Simulation summary

| Crystal | Case | Theory | Result |
|---|---|---|---|
| ligand-exchange intermediate for MoHCl$_{4}$(g) + BH$_{3}$(g) → MoH$_{2}$Cl$_{3}$(g) + BH$_{2}$Cl(g) | doublet, with both the old and the new bonds, off the path | ωB97X-D3(BJ) (ωB97X-V for some structures) | entropy at 298 K and 1 bar relative to the separated reactants -157.6 J/(mol K) |
| gas-phase SnCl$_{2}$···Al(C$_{2}$H$_{5}$)$_{3}$ adduct formed prior to ligand exchange to Sn(C$_{2}$H$_{5}$)Cl and Al(C$_{2}$H$_{5}$)$_{2}$Cl | 2S+1 = 1 | ωB97X-D3(BJ) | entropy at 298 K and 1 bar relative to the separated reactants -182.5 J/(mol K); Sn-C distance (additional bond between the two reactants) 3.10 Å; Sn-C Mayer bond order (additional bond between the two reactants) 0.13; total Hirshfeld charge on the first reactant's atoms 0.17 e |
| product-side complex on the gas-phase ligand-exchange pathway from Rh(CH$_{3}$)Cl$_{2}$ + Al(CH$_{3}$)$_{3}$ to Rh(CH$_{3}$)$_{2}$Cl + Al(CH$_{3}$)$_{2}$Cl | triplet state | ωB97X-D3(BJ) | entropy at 298 K and 1 bar relative to the separated reactants -173.0 J/(mol K); Cl-Al distance (additional bond between the two reactants) 2.29 Å; Cl-Al Mayer bond order (additional bond between the two reactants) 0.61; total Hirshfeld charge on the first reactant's atoms 0.06 e; net spin population on the first reactant's atoms 1.88 |
| the reactant complex of the gas-phase abstraction HfF4 + GeH3 → HfF3 + GeH3F | doublet | ωB97X-D3(BJ) | entropy at 298 K and 1 bar relative to the separated reactants -119.2 J/(mol K); Hf-Ge distance (additional bond between the two reactants) 3.18 Å; Hf-Ge Mayer bond order (additional bond between the two reactants) 0.20; total Hirshfeld charge on the first reactant's atoms -0.17 e; net spin population on the first reactant's atoms 0.24 |
| reactant complex of the gas-phase abstraction Al(CH3CH(CH3)O)(CH3)2 + F → Al(CH3CH(CH2)O)(CH3)2 + HF | total electron spin 1/2 | ωB97X-D3(BJ) | entropy at 298 K and 1 bar relative to the separated reactants -125.0 J/(mol K); Al-F distance (additional bond between the two reactants) 1.67 Å; Al-F Mayer bond order (additional bond between the two reactants) 1.03; total Hirshfeld charge on the first reactant's atoms 0.32 e; net spin population on the first reactant's atoms 0.98 |
| the product complex of the gas-phase ligand exchange CoCl2 + AlI3 → CoClI + AlClI2 | quartet | ωB97X-D3(BJ) | entropy at 298 K and 1 bar relative to the separated reactants -148.7 J/(mol K); Co-I distance (additional bond between the two reactants) 2.69 Å; Co-I Mayer bond order (additional bond between the two reactants) 0.57; Cl-Al distance (additional bond between the two reactants) 2.19 Å; Cl-Al Mayer bond order (additional bond between the two reactants) 0.85; total Hirshfeld charge on the first reactant's atoms 0.03 e |
| product-side complex on the gas-phase ligand-exchange pathway from SnH$_{3}$Cl + AlH$_{3}$ to SnH$_{4}$ + AlH$_{2}$Cl | 2S+1 = 1 | ωB97X-D3(BJ) | entropy at 298 K and 1 bar relative to the separated reactants -118.0 J/(mol K); Sn-Al distance (additional bond between the two reactants) 3.20 Å; Sn-Al Mayer bond order (additional bond between the two reactants) 0.17; total Hirshfeld charge on the first reactant's atoms 0.03 e |
| gas-phase RhHCl$_{2}$···BH$_{3}$ adduct formed prior to ligand exchange to RhH$_{2}$Cl and BH$_{2}$Cl | triplet state | ωB97X-D3(BJ) | entropy at 298 K and 1 bar relative to the separated reactants -149.9 J/(mol K); Rh-B distance (additional bond between the two reactants) 2.01 Å; Rh-B Mayer bond order (additional bond between the two reactants) 0.65; Rh-H distance (additional bond between the two reactants) 1.98 Å; Rh-H Mayer bond order (additional bond between the two reactants) 0.20; H-B distance (additional bond between the two reactants) 1.35 Å |